First-principles data

amorphous SiO<sub>2</sub> with 4.1 OH/nm², MoOCl4 adsorbed on a full inhibitor layer of butylphosphonic acid (bound by BuPO3H2 + OH* → PC4H10O3* + H2O; 3.4 per nm²), less one molecule per cell,, 1.45 nm² cell, gas at 10 Pa; transition-state theory on rev-vdW-DF2//r2SCAN+rVV10 (remark: not checked against measurements; one patch of a glass that a learned potential made; the slab has a lower form; with estimated vibrations); log10(θ) at adsorption-desorption equilibrium for the intact molecule, 400 °C, reactions ignored -4.5
non-crystalline Si<sub>3</sub>N<sub>4</sub> with 4.3 surface NH<sub>2</sub> and 4.3 surface NH per square nanometer, HfCl4 adsorbed on a full inhibitor layer of acetic acid (bound by AcOH + NH2* → C2H3O2* + NH3; 4.3 per nm²), less one molecule per cell,, 1.16 nm² cell, gas at 10 Pa; transition-state theory on rev-vdW-DF2//r2SCAN+rVV10 (remark: not checked against measurements; one patch of a glass that a learned potential made; the slab has a lower form; with estimated vibrations); log10(θ) at adsorption-desorption equilibrium for the intact molecule, 250 °C, reactions ignored 0.0
bare W(110), tricarbonyl(trimethylenemethane)ruthenium adsorbed on a full inhibitor layer of (dimethylamino)trimethylsilane (bound by SiMe3(NMe2) → SiC5H14N* + ½ H2; 2.0 per nm²), less one molecule per cell,, 1.48 nm² cell, gas at 10 Pa; transition-state theory on optB88-vdW//r2SCAN+rVV10 (remark: not checked against measurements; with estimated vibrations); log10(θ) at adsorption-desorption equilibrium for the intact molecule, 250 °C, reactions ignored 0.0
pristine Ru(0001), dichlorobis(cyclopentadienyl)hafnium adsorbed on a full inhibitor layer of bis(dimethylamino)dimethylsilane (bound by SiMe2(NMe2)2 → SiC6H17N2* + ½ H2; 1.9 per nm²), 1.57 nm² cell, gas at 10 Pa; transition-state theory on optB88-vdW//r2SCAN+rVV10 (remark: not checked against measurements; with estimated vibrations); log10(θ) at adsorption-desorption equilibrium for the intact molecule, 250 °C, reactions ignored -6.9